Formula & Case & Theory & Remark & Peak total electron-impact ionisation cross-section [Å²] & Electron energy at the peak of the ionisation cross section [eV] \\
\hline
gaseous ZrCl4(C2H4) & name: tetrachloro(ethylene)zirconium & binary-encounter-Bethe (BEB) theory on Hartree-Fock orbitals with an ωB97M-V threshold & not checked against measurements; Hartree-Fock's electronic state may differ from DFT's & 20.2 & 74 \\
gaseous InH2Me & name: dihydrido(methyl)indium & binary-encounter-Bethe (BEB) theory on Hartree-Fock orbitals with an ωB97M-V threshold & not checked against measurements & 8.04 & 72 \\
gaseous AlMe(NMe2) & name: (dimethylamido)(methyl)aluminium & binary-encounter-Bethe (BEB) theory on Hartree-Fock orbitals with an ωB97M-V threshold & not checked against measurements & 14.2 & 68 \\
gaseous CuO2 & name: copper dioxide & binary-encounter-Bethe (BEB) theory on Hartree-Fock orbitals with an ωB97M-V threshold & not checked against measurements; its ionization threshold is unsure; Hartree-Fock's electronic state may differ from DFT's; a ground state's spin is unsure & 5.42 & 109 \\